DFT results

- beryllium–sulfur neutral-atom pair in isolation, lowest state found, referenced to the free atoms: scalar-relativistic MP2 (remark: not checked against measurements) interatomic potential energy U(r) at r = 0.1 Å 4971.2 eV, interatomic potential energy U(r) at r = 0.125 Å 3500.4 eV, interatomic potential energy U(r) at r = 0.15 Å 2593.6 eV, interatomic potential energy U(r) at r = 0.2 Å 1585.3 eV, interatomic potential energy U(r) at r = 0.25 Å 1056.6 eV, interatomic potential energy U(r) at r = 0.3 Å 731.5 eV
- fluorine–nickel neutral-atom pair in isolation, lowest state found, referenced to the free atoms: scalar-relativistic Hartree-Fock (remark: not checked against measurements) interatomic potential energy U(r) at r = 1.5 Å -1.008 eV
- sulfur–silver neutral-atom pair in isolation, lowest state found, referenced to the free atoms: scalar-relativistic LDA (remark: not checked against measurements) interatomic potential energy U(r) at r = 2 Å -2.724 eV, interatomic potential energy U(r) at r = 2.2 Å -3.094 eV
- hydrogen–helium neutral-atom pair in isolation, lowest state found, referenced to the free atoms: scalar-relativistic CCSD(T) (remark: not checked against measurements) interatomic potential energy U(r) at r = 2 Å 0.092 eV, interatomic potential energy U(r) at r = 2.2 Å 0.045 eV
- gallium–palladium neutral-atom pair in isolation, lowest state found, referenced to the free atoms: scalar-relativistic PBE0 (remark: not checked against measurements) interatomic potential energy U(r) at r = 0.3 Å 8905.7 eV, interatomic potential energy U(r) at r = 0.35 Å 5957.5 eV, interatomic potential energy U(r) at r = 0.4 Å 4144.5 eV, interatomic potential energy U(r) at r = 0.45 Å 2994.2 eV, interatomic potential energy U(r) at r = 0.5 Å 2149.5 eV, interatomic potential energy U(r) at r = 0.6 Å 1128.9 eV
- an isolated pair of neutral Ca and Ag atoms, lowest electronic state found, relative to the separate atoms: scalar-relativistic Hartree-Fock (remark: not checked against measurements) interatomic potential energy U(r) at r = 2 Å 3.341 eV, interatomic potential energy U(r) at r = 2.2 Å 1.566 eV, interatomic potential energy U(r) at r = 2.4 Å 0.568 eV
- lithium–carbon neutral-atom pair in isolation, lowest state found, referenced to the free atoms: scalar-relativistic r2SCAN (remark: not checked against measurements) interatomic potential energy U(r) at r = 1.2 Å 2.376 eV, interatomic potential energy U(r) at r = 1.3 Å 0.383 eV, interatomic potential energy U(r) at r = 1.4 Å -0.958 eV, interatomic potential energy U(r) at r = 1.5 Å -1.830 eV
- magnesium–strontium neutral-atom pair in isolation, lowest state found, referenced to the free atoms: scalar-relativistic LDA (remark: not checked against measurements) interatomic potential energy U(r) at r = 1.8 Å 7.679 eV, interatomic potential energy U(r) at r = 2 Å 4.928 eV, interatomic potential energy U(r) at r = 2.2 Å 3.328 eV, interatomic potential energy U(r) at r = 2.4 Å 2.150 eV, interatomic potential energy U(r) at r = 2.6 Å 1.378 eV, interatomic potential energy U(r) at r = 2.8 Å 0.698 eV
- Au + Au system (two neutral atoms in free space), lowest state found, referenced to the free atoms: scalar-relativistic Hartree-Fock (remark: not checked against measurements) interatomic potential energy U(r) at r = 1 Å 363.4 eV, interatomic potential energy U(r) at r = 1.1 Å 233.8 eV, interatomic potential energy U(r) at r = 1.2 Å 152.2 eV, interatomic potential energy U(r) at r = 1.3 Å 101.1 eV, interatomic potential energy U(r) at r = 1.4 Å 66.69 eV, interatomic potential energy U(r) at r = 1.5 Å 43.83 eV
- nickel–zinc neutral-atom pair in isolation, lowest state found, referenced to the free atoms: scalar-relativistic ωB97M-V (remark: not checked against measurements) interatomic potential energy U(r) at r = 1.2 Å 35.42 eV, interatomic potential energy U(r) at r = 1.3 Å 22.15 eV, interatomic potential energy U(r) at r = 1.4 Å 13.73 eV, interatomic potential energy U(r) at r = 1.5 Å 8.485 eV, interatomic potential energy U(r) at r = 1.6 Å 5.207 eV, interatomic potential energy U(r) at r = 1.8 Å 1.719 eV
- lithium–magnesium neutral-atom pair in isolation, lowest state found, referenced to the free atoms: scalar-relativistic CCSD(T) (remark: not checked against measurements) interatomic potential energy U(r) at r = 0.05 Å 7509.3 eV, interatomic potential energy U(r) at r = 0.07 Å 4827.6 eV, interatomic potential energy U(r) at r = 0.1 Å 2908.9 eV, interatomic potential energy U(r) at r = 0.125 Å 2056.7 eV, interatomic potential energy U(r) at r = 0.15 Å 1516.5 eV, interatomic potential energy U(r) at r = 0.2 Å 901.1 eV
- strontium–barium neutral-atom pair in isolation, lowest state found, referenced to the free atoms: scalar-relativistic LDA (remark: not checked against measurements) interatomic potential energy U(r) at r = 3.75 Å 0.046 eV
- calcium–tungsten neutral-atom pair in isolation, lowest state found, referenced to the free atoms: scalar-relativistic ωB97M-V (remark: not checked against measurements) interatomic potential energy U(r) at r = 0.3 Å 8435.3 eV, interatomic potential energy U(r) at r = 0.35 Å 5631.1 eV, interatomic potential energy U(r) at r = 0.4 Å 3865.8 eV, interatomic potential energy U(r) at r = 0.45 Å 2704.1 eV, interatomic potential energy U(r) at r = 0.5 Å 1937.8 eV, interatomic potential energy U(r) at r = 0.6 Å 1067.2 eV
- helium–selenium neutral-atom pair in isolation, lowest state found, referenced to the free atoms: scalar-relativistic PBE0 (remark: not checked against measurements) interatomic potential energy U(r) at r = 2.2 Å 0.358 eV, interatomic potential energy U(r) at r = 2.4 Å 0.178 eV, interatomic potential energy U(r) at r = 2.6 Å 0.085 eV, interatomic potential energy U(r) at r = 2.8 Å 0.038 eV
- arsenic–tin neutral-atom pair in isolation, lowest state found, referenced to the free atoms: scalar-relativistic Hartree-Fock (remark: not checked against measurements) interatomic potential energy U(r) at r = 1.3 Å 50.49 eV, interatomic potential energy U(r) at r = 1.4 Å 33.45 eV, interatomic potential energy U(r) at r = 1.5 Å 22.08 eV, interatomic potential energy U(r) at r = 1.6 Å 14.35 eV, interatomic potential energy U(r) at r = 1.8 Å 5.546 eV, interatomic potential energy U(r) at r = 2 Å 1.729 eV
- chlorine–tantalum neutral-atom pair in isolation, lowest state found, referenced to the free atoms: scalar-relativistic ωB97M-V (remark: not checked against measurements) interatomic potential energy U(r) at r = 0.7 Å 545.1 eV, interatomic potential energy U(r) at r = 0.8 Å 334.4 eV, interatomic potential energy U(r) at r = 0.9 Å 207.4 eV
- beryllium–platinum neutral-atom pair in isolation, lowest state found, referenced to the free atoms: scalar-relativistic MP2 (remark: not checked against measurements) interatomic potential energy U(r) at r = 0.45 Å 680.6 eV, interatomic potential energy U(r) at r = 0.5 Å 496.6 eV, interatomic potential energy U(r) at r = 0.6 Å 279.5 eV
- nitrogen–arsenic neutral-atom pair in isolation, lowest state found, referenced to the free atoms: scalar-relativistic MP2 (remark: not checked against measurements) interatomic potential energy U(r) at r = 0.4 Å 920.8 eV, interatomic potential energy U(r) at r = 0.5 Å 477.2 eV, interatomic potential energy U(r) at r = 0.6 Å 269.6 eV, interatomic potential energy U(r) at r = 0.7 Å 162.6 eV, interatomic potential energy U(r) at r = 0.8 Å 99.24 eV, interatomic potential energy U(r) at r = 0.9 Å 58.09 eV
- boron–molybdenum neutral-atom pair in isolation, lowest state found, referenced to the free atoms: scalar-relativistic ωB97M-V (remark: not checked against measurements) interatomic potential energy U(r) at r = 0.125 Å 9730.4 eV, interatomic potential energy U(r) at r = 0.15 Å 7028.9 eV, interatomic potential energy U(r) at r = 0.2 Å 4114.1 eV, interatomic potential energy U(r) at r = 0.25 Å 2669.9 eV, interatomic potential energy U(r) at r = 0.3 Å 1794.5 eV, interatomic potential energy U(r) at r = 0.35 Å 1229.8 eV
- potassium–rubidium neutral-atom pair in isolation, lowest state found, referenced to the free atoms: scalar-relativistic CCSD(T) (remark: not checked against measurements) interatomic potential energy U(r) at r = 0.4 Å 2528.0 eV, interatomic potential energy U(r) at r = 0.45 Å 1794.2 eV, interatomic potential energy U(r) at r = 0.5 Å 1304.8 eV, interatomic potential energy U(r) at r = 0.6 Å 752.9 eV, interatomic potential energy U(r) at r = 0.7 Å 475.8 eV, interatomic potential energy U(r) at r = 0.8 Å 316.0 eV
- an isolated pair of neutral Si and Sc atoms, lowest electronic state found, relative to the separate atoms: scalar-relativistic CCSD(T) (remark: not checked against measurements) interatomic potential energy U(r) at r = 0.15 Å 10322.8 eV, interatomic potential energy U(r) at r = 0.2 Å 5912.2 eV, interatomic potential energy U(r) at r = 0.25 Å 3738.2 eV, interatomic potential energy U(r) at r = 0.3 Å 2567.1 eV, interatomic potential energy U(r) at r = 0.35 Å 1794.1 eV, interatomic potential energy U(r) at r = 0.4 Å 1260.4 eV
- an isolated pair of neutral Pt and Hg atoms, lowest electronic state found, relative to the separate atoms: scalar-relativistic Hartree-Fock (remark: not checked against measurements; lacks spin-orbit coupling, which matters here) interatomic potential energy U(r) at r = 1.2 Å 153.8 eV, interatomic potential energy U(r) at r = 1.3 Å 102.2 eV, interatomic potential energy U(r) at r = 1.4 Å 67.63 eV, interatomic potential energy U(r) at r = 1.5 Å 44.85 eV, interatomic potential energy U(r) at r = 1.6 Å 29.67 eV, interatomic potential energy U(r) at r = 1.8 Å 12.64 eV
- aluminum–copper neutral-atom pair in isolation, lowest state found, referenced to the free atoms: scalar-relativistic PBE0 (remark: not checked against measurements) interatomic potential energy U(r) at r = 0.5 Å 741.1 eV, interatomic potential energy U(r) at r = 0.6 Å 428.1 eV, interatomic potential energy U(r) at r = 0.7 Å 257.4 eV, interatomic potential energy U(r) at r = 0.8 Å 151.4 eV, interatomic potential energy U(r) at r = 0.9 Å 89.49 eV, interatomic potential energy U(r) at r = 1 Å 54.33 eV
- chromium–rhodium neutral-atom pair in isolation, lowest state found, referenced to the free atoms: scalar-relativistic PBE0 (remark: not checked against measurements) interatomic potential energy U(r) at r = 1.2 Å 36.35 eV, interatomic potential energy U(r) at r = 1.3 Å 20.61 eV, interatomic potential energy U(r) at r = 1.4 Å 11.34 eV, interatomic potential energy U(r) at r = 1.5 Å 6.023 eV, interatomic potential energy U(r) at r = 1.6 Å 2.692 eV, interatomic potential energy U(r) at r = 1.8 Å -0.262 eV